DFT (r2SCAN) predicts that a Hf substitutional on Zr in Zr₄PtGa in #97 (1 in 16) has a lattice parameter a of 6.694 Å, a unit-cell parameter c of 5.419 Å, an average bond length at the dopant site (15 nearest neighbors) of 3.253 Å and a lattice volume change on a per-atom basis of -0.192 %.

DFT (LDA) predicts that a (101)-oriented surface of U₂SbN₂ in #139 (7.3 Å film) has a net magnetic moment μ of 0.60 Bohr magnetons per atom.

DFT-PBEsol predicts that In₃GaTeSeS₂ in #6 has a cell volume per atom of 25.0 Å³ per atom.

DFT-PBEsol predicts that Sc₃HfC₂Sb₂ in #156 (remark: without LO-TO splitting) has a highest Γ-point phonon frequency of 528 cm^-1.

hybrid DFT (HSE06) predicts that LaPd₈In₂ in #2 has a calculated band gap of 0.00 eV.

OFR2 predicts that Si substituting for P in FePS in P21/c (25% Si) (remark: doubtful: the moment doesn't fit the electron count, so bands are partly filled on this k-mesh) has a cell spin magnetic moment of 0.875 Bohr magnetons and a largest local spin magnetic moment μ_spin of 0.676 Bohr magnetons.

rev-vdW-DF2 predicts that CdSn₂Se₂S in #139 has a cell volume per atom of 25.4 Å³ per atom.

r2SCAN+rVV10 gives IrCo₃Si₂ in #26 a density of electronic states g(E) within roughly 0.4 eV on either side of the Fermi level of 0.587 states/eV per atom, a spin polarisation of the electronic states near the Fermi level of -38.56 % and a largest local spin magnetic moment μ_spin of 1.401 Bohr magnetons.

hybrid DFT (HSE06) gives a (100)-oriented surface of SrIrCoB₂ in #119 (7.5 Å film) (remark: doubtful) a density of electronic states g(E) within roughly 0.2 eV on either side of the Fermi level of 0.291 states/eV per atom.

DFT (r2SCAN) predicts that MgAs₂P₂ in #14 has a formation enthalpy of -0.32 eV atom⁻¹.

DFT-PBEsol predicts that a neutral Co-site vacancy in HfCo₂Al in #225 (32-atom cell, from the pure elements) has a defect formation enthalpy ΔHf of 0.88 eV.

r2SCAN+rVV10 gives Ba₃PtPd₄Au₄ in #3 a calculated band gap of 0.00 eV.

HLE17 gives MgHgSi₂P₄ in #82 (remark: doubtful) an electron effective mass m* of 0.21 m0.

hybrid DFT (HSE06) predicts that a neutral B-on-Se antisite defect (site 3 of 4) in K₂B₂Se₇ in #2 (44-atom cell, from the pure elements) has a defect formation enthalpy ΔHf of 2.70 eV.

MACE-MPA-0 (machine-learned potential) predicts that ordered Sn₀.₄Ge₀.₂Si₀.₄ in #12 has a min. optical phonon freq. at Γ (imag. as negative) of 43.60 cm^-1.

DFT (r2SCAN) gives a (010)-oriented surface of BeGeN₂ in #33 (11.8 Å film) a γ_surf of 2.13 J/m2.